formula & case & method & remark & result \\
\hline
methylated amorphous SiO2 (a model of SiOCH), with 2.8 Si-CH3 and 1.4 OH per nm² & reaction OH* + Si(nBu)(OH)3 → C4H11O3Si* + H2O (Si(nBu)(OH)3 = butyltrihydroxysilane), 1.45 nm² cell, gas at 10 Pa & transition-state theory on rev-vdW-DF2//r2SCAN+rVV10 & this method missed its lab check on sticking probabilities; one patch of a glass that a learned potential made; the slab may have a lower form & log10 of the net rate per site in s⁻¹, ignoring competing reactions (150 °C) -8.8; log10 of the net rate per site in s⁻¹, ignoring competing reactions (250 °C) -7.8; log10 of the net rate per site in s⁻¹, ignoring competing reactions (350 °C) -7.1; log10 of the net rate per site in s⁻¹, ignoring competing reactions (450 °C) -6.6 \\
clean (100) surface of TiN & reaction C4H10O3P* + H2 → BuPO3H2 + H* at a full inhibitor layer of butylphosphonic acid (bound by BuPO3H2 → PC4H10O3* + ½ H2; 5.6 per nm²), surface cell area 1.78 nm² & optB88-vdW//r2SCAN+rVV10 & r2SCAN+rVV10 missed its lab check on layers' densities and losses; a higher saddle may lie on the way & transition-state energy (relative to the separated reactants) 2.65 eV; largest barrier from a minimum on the path itself 1.43 eV \\
bare Cu(111) & reaction Ru(tmm)(CO)3 → Ru(tmm)(CO)2* + CO* (Ru(tmm)(CO)3 = tricarbonyl(trimethylenemethane)ruthenium) at a full inhibitor layer of 1-hexene (bound by BuCHCH2 → C6H11* + ½ H2; 2.7 per nm²), 1.48 nm² cell & r2SCAN+rVV10 & not checked against measurements; the inhibitors move aside, over an unknown barrier & reaction energy (from the separated reactants to the adsorbed products) -0.52 eV \\
clean W(110) surface & (tert-butylimido)tris(dimethylamido)tantalum adsorbed on a full inhibitor layer of butanethiol (bound by BuSH → C4H9S* + ½ H2; 6.1 per nm²), surface cell area 1.48 nm² & transition-state theory on optB88-vdW//r2SCAN+rVV10 & not checked against measurements; with estimated vibrations & log10 of the rate constant of molecular desorption in s⁻¹ (150 °C) 11.5 \\
a-HfO2 (6.7 OH/nm²) after dissociative adsorption of WCl5 into WCl4* and Cl* & H2 adsorbed, 1.19 nm² surface unit cell, gas-phase pressure of 10 Pa & transition-state theory on HSE06-D3(BJ)//r2SCAN+rVV10 & not checked against measurements; one patch of a glass that a learned potential made & log10 of the equilibrium fractional coverage by the intact molecule, ignoring reactions (250 °C) -8.1 \\
clean Mo(110) surface & reaction [C4H9S]* + Al(iBu)3 → iBu* + [C4H9S]Al(iBu)2 (Al(iBu)3 = triisobutylaluminium) at a full inhibitor layer of butanethiol (bound by BuSH → C4H9S* + ½ H2; 5.9 per nm²), 1.54 nm² surface unit cell, gas-phase pressure of 10 Pa & transition-state theory on r2SCAN+rVV10 & not checked against measurements; an inhibitor lifts off the surface, over an unknown barrier; from a constrained structure, not a true saddle; the final products' energy is unknown; with estimated vibrations & log10 of the net rate per site in s⁻¹, ignoring competing reactions (150 °C) -72.6; log10 of the net rate per site in s⁻¹, ignoring competing reactions (250 °C) -59.4; log10 of the net rate per site in s⁻¹, ignoring competing reactions (350 °C) -50.4 \\
clean Ru(0001) surface & reaction AlH3(NMe3) → AlH2(NMe3)* + H* (AlH3(NMe3) = trihydrido(trimethylamine)aluminium) at a full inhibitor layer of (dimethylamino)trimethylsilane (bound by SiMe3(NMe2) → SiC5H14N* + ½ H2; 1.9 per nm²), less one molecule per cell,, surface cell area 1.57 nm² & rev-vdW-DF2//r2SCAN+rVV10 & not checked against measurements; an unconfirmed saddle & transition-state energy (relative to the separated reactants) -3.59 eV; shift of the transition-state energy by the inhibitor (inhibited less uninhibited surface, each at its best site) 0.39 eV \\
a-Al2O3 with a surface OH coverage of 7.2 per nm² & reaction O-[C3H9Si]* + ZnEt2 → O-ZnEt* + [C3H9Si]Et (ZnEt2 = diethylzinc) at a full inhibitor layer of (dimethylamino)trimethylsilane (bound by SiMe3(NMe2) + H* → SiC3H9* + C2H7N; 2.7 per nm²), less one molecule per cell,, 1.11 nm² surface unit cell, gas-phase pressure of 10 Pa & transition-state theory on HSE06-D3(BJ)//r2SCAN+rVV10 & not checked against measurements; one patch of a glass that a learned potential made; the slab has a lower form; with estimated vibrations & log10 of the rate constant of the reaction from the adsorbed state in s⁻¹ (250 °C) -10.8 \\